Calculations on Co21Cu6Al25Ge2 (R-3m) with r²SCAN yield a formation energy per atom of -0.41 eV atom⁻¹. With r²SCAN, we obtain for KNaSr2Ti2Ta2N8 (Pm) a formation energy per atom of -1.30 eV atom⁻¹. Calculations on NbPd17Au7Zn11Al12 (P3m1) with r²SCAN yield a formation energy per atom of -0.60 eV atom⁻¹. Calculations on Sr2PaN3 (Fddd) with r²SCAN yield a formation energy per atom of -1.50 eV atom⁻¹. With r2SCAN+rVV10, we obtain for LiGeSi2As3 (P63/m) a formation energy per atom of -0.21 eV atom⁻¹. With r²SCAN, we obtain for Cu3Be8Si (R3m) a formation energy per atom of -0.04 eV atom⁻¹. With r²SCAN, we obtain for RhCd (Pm-3m) a formation energy per atom of -0.11 eV atom⁻¹. With r²SCAN, we obtain for Pt5Zn2AlSi7 (R3m) a formation energy per atom of -0.55 eV atom⁻¹. With r²SCAN, we obtain for TlPa7O19 (P-6c2) a formation energy per atom of -3.50 eV atom⁻¹. With r²SCAN, we obtain for MoO3 (P6322) a formation energy per atom of -2.05 eV atom⁻¹. Experiment gives MoO3 (Pnma) a formation enthalpy of -176.5 kcal/mol (291 K). Calculations on PbMg24Zn7O32 (Pm-3m) with r²SCAN yield a formation energy per atom of -2.55 eV atom⁻¹. Calculations on Zn2P2S6 (C2/c) with r2SCAN+rVV10 yield a formation energy per atom of -0.49 eV atom⁻¹.